Computed values

## Ti₆Zn₇ (R3̄m)
DFT (r2SCAN) results
ΔH_f: -0.25 eV atom⁻¹

## Ti12Sn3O28(CO4) (C2)
r²SCANh results
ΔH_f: -2.85 eV atom⁻¹

## Fe(N₂H₅)₂(SO₄)₂ (P1̄)
r²SCAN+rVV10 results
shear elastic modulus: 21 GPa
Young's modulus: 54 GPa

## NaSnO(AsO₄) (C2/c)
the study of doping limits (r²SCAN, against HSE06's band edges) results
E_CBM − E_pin for n-type doping: -0.13 eV
E_pin(p-type) − E_VBM: 1.34 eV

## In2O3 (Pnma)
hybrid DFT (HSE06) results
calculated band gap E_g: 1.68 eV
experiment: In2O3 (bixbyite, Ia-3): optical gap 3.71 eV

## ordered Ag₂Te₀.₅S₂.₅ (P1̄)
r²SCANh results
calculated band gap E_g: 1.67 eV

## Rb₂Nb₃F₉ (C2/m)
DFT (r2SCAN) results
ΔH_f: -3.03 eV atom⁻¹

## Co₅Fe₃(PO₄)₆ (P1̄)
r²SCAN+U results
shear elastic modulus: 55 GPa
Young's modulus: 144 GPa

## In31TiN32 (Pm-3m)
r²SCANh results
calculated band gap E_g: 0.00 eV

## Zr₂MnFe₃ (R3̄m)
DFT (r2SCAN) results
maximum atomic magnetic moment μ_max: 2.88 μB
net magnetization: 0.91 T
absolute DOS spin polarization at E_F: 15 %
energetic preference for ferromagnetism over the lowest-lying alternative ordering: 88 meV per magnetic atom

## Ag₁₂HgS₆ (R3̄)
hybrid DFT (HSE06) results
calculated E_g (direct): 1.67 eV
calculated band gap with SOC: 1.59 eV
density: 6.79 g/cc
E_compound − E_competing phases: 53 meV/atom

## La7ScInAl7O24 (P1)
r²SCANh results
calculated band gap E_g: 5.15 eV